[r²SCAN+U] manganese iron indium oxide MnFeIn2O6 (space group P-6m2): modulus of elasticity in shear = 72 GPa, elastic modulus (E) = 190 GPa
[PET-OMat, harmonic, on a structure that the potential relaxed and DFT didn't] strontium lanthanum copper oxide SrLa2CuO5 (space group C2/m): minimum optical mode frequency at Γ from a machine-learning force field (MLFF, imaginary modes negative) = 67 cm^-1, MLIP highest zone-center phonon frequency without the non-analytical correction = 508 cm^-1, phonon ω_min over cell-doubling q (ML potential, < 0 if imaginary) = 35 cm^-1, largest imaginary phonon frequency from a machine-learning potential (given as negative, 0 if none) = 0 cm^-1, MLIP maximum phonon frequency = 540 cm^-1, mean phonon frequency ⟨ω⟩ (MLIP) = 249 cm^-1
[r²SCAN+U+rVV10] tin vanadium oxide Sn2VO6 (space group P42/mnm): largest atomic magnetic moment = 0.82 Bohr magnetons, magnetization = 0.00 T, E(lowest non-FM order) − E(FM) = -5 meV per magnetic atom
[DFT (r2SCAN)] Th2COTe (space group I-4m2), (001) surface: ionization energy = 5.26 eV
[DFT (r2SCAN)] Mo-Ru compound MoRu7 (space group P-6m2): D_calc = 12.15 g/cm^3, decomposition energy ΔEd (compound minus competing phases) = -11 meV atom⁻¹, cohesive energy per atom = 6.25 eV atom⁻¹, density of states at the Fermi energy = 0.75 per eV per atom
[hybrid DFT (HSE06)] magnesium manganese oxide Mg2Mn3O8 (space group R-3m): computed lowest direct bandgap = 4.19 eV, D_calc = 4.03 g/cm^3, decomposition energy ΔEd (compound minus competing phases) = 27 meV atom⁻¹
[RPBE against the same mixture relaxed again] Hf-Mn-Zn compound HfMnZn2 (space group P21/m), compare: mixture: ΔE_RPBE vs. competing-phase mixture = -18 meV atom⁻¹
[DFT (r2SCAN)] titanium ruthenium germanide Ti4RuGe (space group Cmc21): net magnetization = 0.00 μB per atom
[r²SCAN+rVV10] SnTeS4 (space group P-3m1): ΔHf = -0.21 eV atom⁻¹
[r²SCAN+rVV10] bismuth gallium selenide Bi3GaSe6 (space group P-3m1): net magnetization = 0.00 μB per atom
[DFT (r2SCAN)] copper titanium oxide Cu2TiO4 (space group P1) (remark: the magnetic order is undecided): net magnetization = 0.00 μB per atom
[r²SCAN+rVV10] copper aluminum phosphide Cu3AlP2 (space group I-42d): net magnetization = 0.00 μB per atom
[DFT (r2SCAN)] LiZr8CoPd8Pb8 (space group P-42m): bulk elastic modulus = 117 GPa
[PBEsol+DMFT at 600 K with a fixed double counting] Ti-Mn-Al compound Ti8MnAl7 (space group I4/mmm), double counting: fixed, kelvin: 600: magnetic-ion PDOS normalized to the total DOS at the poorer DMFT gap edge (0 when the gap is absent or determined by a wide band) = 0.00 %
[r²SCAN+rVV10] PtS (space group R-3m): net magnetization = 0.00 μB per atom
[r²SCAN+DMFT at 600 K, paramagnetic] Na2La2TiV3O12 (space group R32), double counting: following, bands: r2scan, kelvin: 600: energy gap from paramagnetic DMFT = 0.0 eV, maximum DMFT instantaneous local moment √⟨m_z²⟩ = 1.55 Bohr magnetons